Calculated properties

With vdW-DF-C09, we obtain for FeNiB<sub>2</sub> in I-4m2 (+3.6% biaxial strain in the (100) plane, other dimensions held) a total magnetic moment per atom of 0.32 Bohr magnetons per atom.